Calculated properties

Task: estimate the PBEsol result for a neutral Ga vacancy (6-fold site) in Y3Cu2Ga9 in C2/m (28-atom cell, from the pure elements).
Answer: E_f 1.09 eV

Q: What does r²SCAN give for Ta_Co[0] (site 1 of 2) in hexagonal TaCo6Al in #187 (supercell of 24 atoms)?
A: The mean outward relaxation of the nearest neighbours around the defect is 0.065 Å and the maximum host-atom displacement is 0.180 Å.

Task: estimate the SevenNet-l3i5 (machine-learned potential) result for half-Heusler ZrIrAs in F-43m.
Answer: average volume per atom 19.6 A^3/atom

Q: What does r2SCAN+rVV10 give for the (001) surface of LiCrGe2O6 in C2/c (10.2 Å film)?
A: The electron affinity is 4.89 eV.

Q: What does PET-OMat-S (machine-learned potential) give for the (110) surface of BaSr3Zn2 in P4mm (8.3 Å film)?
A: The surface energy is 0.33 J m-2.

Q: What does PBEsol give for Zr_Yb (20-fold site) in monoclinic YbCuAl2 in #12 (1 in every 9 substituted) (remark: doubtful: two programs disagree under PBEsol)?
A: The density of states within about 0.4 eV of the Fermi energy is 2.304 states/eV per atom.

Q: What does r2SCAN+rVV10 give for Si_Ga (site 2 of 3) in triclinic ordered In0.125Ga0.375Al0.5P in #1 (1 in every 6 substituted)?
A: The calculated width of the largest electronic gap close to EF is 1.496 eV and the calculated energy gap between occupied and unoccupied states is 0.000 eV.

Q: What does r²SCAN give for La_Cu[0] (4-fold site) in tetragonal La2PdCu3Al4 in #115 (supercell of 40 atoms)?
A: The mean outward relaxation of the nearest neighbours around the defect is 0.469 Å and the maximum host-atom displacement is 0.470 Å.

Q: What does PBEsol give for orthorhombic Sc2Mn2PbSi in #74?
A: The formation enthalpy is -0.30 eV/atom.

Q: What does LAK give for cubic Mg2ScZn in #216?
A: The density of states within about 0.4 eV of the Fermi energy is 0.386 states/eV per atom.

Task: estimate the PBEsol result for TaRh2Al in P4/mmm.
Answer: Debye temperature derived from elastic moduli 427.9 K

Q: What does r²SCAN give for the (110) face of orthorhombic Ga3PAs2 in #20 (film thickness 5.3 Å) (remark: doubtful: the cells may differ in a second way, such as a distortion that only some of them made, so their differences needn't come from the stated change)?
A: The electron affinity is 3.46 eV.

Q: What does r²SCAN give for the (001) surface of Ta5Ru6Ni in Immm (12.8 Å film)?
A: The surface energy is 2.72 J m-2.

Q: What does EAM (force field) give for CoNi2Cu in P4/mmm?
A: The C44 is 108.7 GPa, the Poisson's ratio νH in the Hill approximation is 0.300, the polycrystalline longitudinal sound velocity is 5.403 km s⁻¹, the polycrystalline shear wave velocity is 2.887 km s⁻¹ and the Debye temperature derived from elastic moduli is 429.3 K.

Q: What does PBEsol give for a neutral Cu-on-P antisite in NpCuPO in P4/nmm (32-atom cell)?
A: The mean outward relaxation of the nearest neighbours around the defect is 0.067 Å and the maximum host-atom displacement is 0.069 Å.

Q: What does r²SCAN give for tetragonal Rh2PdZn3 in #123?
A: The average volume per atom is 13.5 A^3/atom.

Q: What does SG4 give for triclinic CaSbO4 in #2?
A: The calculated width of the largest electronic gap close to EF is 2.564 eV and the calculated energy gap between occupied and unoccupied states is 2.564 eV.

Task: estimate the LDA result for Ta_Hf in orthorhombic Zn2HfO4 in #55 (1 in every 4 substituted) (remark: doubtful: the moment doesn't fit the electron count, so bands are partly filled on this k-mesh).
Answer: total spin magnetic moment of the cell 0.562 Bohr magnetons and highest spin magnetic moment among all atomic sites 0.403 Bohr magnetons

Task: estimate the HSE06 result for orthorhombic Cs2MgSn in #63.
Answer: GH 5.13 GPa, E_Hill 13.40 GPa, Poisson's ratio νH in the Hill approximation 0.307, polycrystalline longitudinal sound velocity 2.290 km s⁻¹, polycrystalline shear wave velocity 1.209 km s⁻¹ and Debye temperature derived from elastic moduli 110.4 K

Task: estimate the PBEsol result for the (11-20) face of hexagonal LaPtPdIn in #187 (film thickness 4.6 Å).
Answer: calculated VBM–CBM gap 0.00 eV

Task: estimate the HSE06 result for the (11-20) face of trigonal Cd2HgSSe2 in #156 (film thickness 10.6 Å).
Answer: electron affinity 4.36 eV

Task: estimate the OFR2 result for monoclinic Ce2Ni2Al3Si5 in #8 (remark: doubtful: it includes the strain energy of another functional's geometry).
Answer: formation enthalpy -0.50 eV/atom

Q: What does MACE-MPA-0 (machine-learned potential) give for V_La[0] (next to 4 As and 2 Se) in monoclinic La4As3Se in #13 (pure-element reservoirs, 32-atom supercell)?
A: The E_f is 4.19 eV.

Q: What does PBEsol give for a neutral S vacancy in AgFeS2 in I-42d (40-atom cell)?
A: The total spin magnetic moment of the cell is 0.000 Bohr magnetons and the highest spin magnetic moment among all atomic sites is 2.932 Bohr magnetons.